Task: estimate the r2SCAN+U result for Ag2Zn2FeP3O12 (No. 4).
Answer: net magnetization 0.00 μB per atom